| Formula | Space group | Functional | Remark | Formation energy [eV per atom] |
|---|---|---|---|---|
| NbScS4 | P2/c | vdW-DF2 | doubtful: it includes the strain energy of another functional's geometry | -1.4 |
| In4CdSb4Se | R3m | optB88-vdW | doubtful: it includes the strain energy of another functional's geometry | -0.2 |
| AuH4WNS4 | I-4 | r²SCAN+D3(BJ) | - | -0.4 |
| TiSnSe2Te2 | P3m1 | OFR2 | doubtful: it includes the strain energy of another functional's geometry | -0.6 |